Calculated properties

Crystal	Space group	System	Method	Remark	Result
cubic Ni3Si	Pm-3m, No. 221	Ni_i	GGA-PBEsol	the same calculation in r2SCAN missed its lab check on diffusion in compounds	migration barrier 0.23 eV; activation energy of diffusion, formation plus migration (stoichiometric crystal at 300 °C) 3.81 eV
Co at the coincidence-site interface formed by joining Cu(111) to Ti(0001)	-	one solute atom per 0.66 nm², matched at 4:3 surface cells, rotated by 30°, Ti strained by -0.6% and -0.6%	GGA-PBEsol	not checked against measurements; an idealized interface, with no sites tried inside the Ti	segregation energy from a substitutional site in bulk Cu (negative if bound) (most stable site) -0.55 eV
a shorted capacitor of tetragonal (P4mm) BaTiO3 (001) between SrO-ended SrRuO3(001) electrodes	-	9 cation planes thick, ending in TiO2, cubic perovskite SrRuO3 strained to fit the film, abrupt single-domain model, polarity named as it started	RPBE on r2SCAN+rVV10 geometries	the same calculation in HSE06 missed its lab check; the film is so thin that its interfaces distort its middle; the film lost most of its polarization as it relaxed	electron barrier (interface that the polarization points away from) 0.59 eV; electron barrier (interface that the polarization points toward) 0.52 eV; hole barrier (interface that the polarization points away from) 1.26 eV; hole barrier (interface that the polarization points toward) 1.34 eV
a 5-atom Cu cluster on Mo(110), with half a layer of O in threefold hollows (2×1)	-	unreacted with the surface	RPBE	the same calculation in r2SCAN+rVV10 missed its lab check; a larger cell may hold a lower, longer shape	energy of the heaped or upright form less the flat-lying form -0.02 eV
perovskite (CaTiO3)_8 cell with 1 O missing and Sc occupying 2 of the Ti positions	-	lowest arrangement found, stress-free, space group P1, pseudocubic axes a ≤ b ≤ c	r2SCAN+rVV10	not checked against measurements; includes local shifts around the defects	mean polar displacement of Ti along a 0.049 Å; mean polar displacement of Ti along b 0.033 Å; mean polar displacement of Ti along c 0.055 Å
the reaction cyclo[CH2CH2CH2CHCHCH]* → chd* + H* on Al-terminated RuAl(100)	-	chd: 1,3-cyclohexadiene	r2SCAN+rVV10//rev-vdW-DF2	the same calculation in rev-vdW-DF2 missed its lab check	activation barrier from the adsorbed reactant 1.22 eV
(111) fcc Ir/(001) B20 CoSi heterojunction	-	listed from the bottom up, matched at 15:5 surface cells, strained by up to 1%, each crystal's close-packed rows turned from the last one's by 3°	r2SCAN + Landauer transport	this method missed its lab check on sharp joins of pure metals; an idealized interface; sensitive to the cell, as the crystal has few channels	specific resistance 22.4 fΩ m²; mean electron reflection probability (incident from the lower Ir) 98.3 %; mean electron reflection probability (incident from the upper CoSi) 49.3 %; Landauer conductance per area 0.03299 ×10¹⁵ S/m²
Al(CH3)2Cl + AlH3 → AlH(CH3)Cl + AlH2(CH3) (gas-phase ligand exchange)	-	-	PBE0-D3(BJ)//ωB97X-D3(BJ)	not checked against measurements	reaction enthalpy at 298 K 3.9 kJ/mol
clean β-Si3N4(0001) slab	-	surface Si atom (bonded to 3 N, and to C of the adsorbate; 0.2 Å below the adsorbate-free surface's top heavy atom; one of 3 alike) beside reacted AlMe3 (split into Al (on N) and 3 × CH3 (on Si)), coverage 0.67 per nm²	HSE06 ΔSCF on r2SCAN+rVV10 geometries	its lab check passed, but had no case like this; the surface is metastable, as it has a lower form; other products may be lower	core-level Si 2p3/2 binding energy (from the vacuum level of the adsorbate-free surface, calibrated to one measured line) 107.03 eV; core-level Si 2p3/2 binding-energy shift (relative to the substrate's own line) 0.22 eV
substitutional Mg on the W site in amorphous WN	-	mean over sites	r²SCAN	a learned potential made the glass	Bader charge of Mg 1.71 e; Bader volume of Mg 4.9 Å³; magnetic moment of Mg 0.0 μB; distance from Mg to its nearest atom 2.06 Å
cubic diamond (C)	-	Ge_i, in the lowest form on its migration path	GGA-PBEsol	a rival form or path lies close; the same calculation in r2SCAN missed its lab check	lowest principal value of the elastic dipole (positive if it expands the crystal) (charge +2, Fermi level at the valence band top) 40.0 eV; middle principal value of the elastic dipole (positive if it expands the crystal) (charge +2, Fermi level at the valence band top) 52.1 eV; highest principal value of the elastic dipole (positive if it expands the crystal) (charge +2, Fermi level at the valence band top) 83.9 eV
pseudomorphic Al/Au(111)	-	3 monolayers	r2SCAN+rVV10	-	work function 4.06 eV; shortest distance from the first layer to substrate Au 2.64 Å; Bader charge per atom of the first layer 0.93 e; magnitude of the top layer's Hirshfeld spin moment per atom 0.00 μB
free-standing Al2O3(001) (θ parent phase, C2/m, thickness of 6 cation layers)	-	indexed on a 11.8 × 2.9 × 5.6 Å cell, 2×1 cell, with 1 × (3 O replaced by 2 N) on each face per 34 Å² cell	r2SCAN+rVV10	not checked against measurements	surface energy (mean of both faces, relative to the crystal and free NH3 and H2O at 0 K) 4.92 J/m²; energy relative to the bulk α (corundum, R-3c) phase and free NH3 and H2O at 0 K 952.1 meV per cation; energy of the crystal that it was cut from relative to the bulk α (corundum, R-3c) phase 76.9 meV per cation; energy change from the bare film (per 3 O replaced by 2 N, taking up NH3 and giving off H2O, negative if favorable) 4.684 eV; magnitude of the difference between its faces' vacuum levels 0.00 eV; change in ionisation energy from the bare film (from the bulk band edge, mean of both faces) -0.37 eV
otherwise H-terminated Si(111)	-	band of the antisymmetric Ge-H stretch of GeH3 bonded to Si (2 modes per cell) at the reacting site after the step GeH4(g) → GeH3* + H* (at two neighbouring top atoms (bare Si and bare Si)), 1.2 nm² cell	rev-vdW-DF2	the product may have lower forms	harmonic wavenumber (intensity-weighted mean) 2063 cm-1
yttrium-doped wurtzite Zn0.67Mg0.33O (8.33% of the cation sites) with 4.17% compensating cation vacancies	-	stress-free, one quasi-random Zn26Mg16Y4O48 cell, single domain	GGA-PBEsol	the same calculation in r2SCAN+rVV10 missed its lab check	piezoelectric constant d33 22.2 pm/V; piezoelectric constant d31 -10.3 pm/V; piezoelectric constant d15 -14.4 pm/V; piezoelectric constant d33,f of a clamped film (along c) 9.68 pm/V
amorphous oxide with a metal composition of In:Ga:Zn = 1:1:2	-	O atom (neighbours Ga at 1.86 Å (which has 4 O), Zn at 1.93 Å (4 O), Zn at 1.98 Å (4 O), Zn at 2.27 Å (4 O); 2.73 Å from the defect) at an O vacancy (charge 0; the missing O was bonded to 1 Ga and 2 Zn; nearest metals Ga at 1.5 Å, Zn at 1.6 Å, Zn at 1.7 Å, Zn at 3.2 Å and Ga at 3.3 Å)	r2SCAN with half a core hole	such values missed their lab check; a learned potential made the glass	shift of the onset of the O K-edge absorption (relative to the same atom without the defect) 0.05 eV; shift of the centroid of the O K-edge absorption (relative to the same atom without the defect) -0.13 eV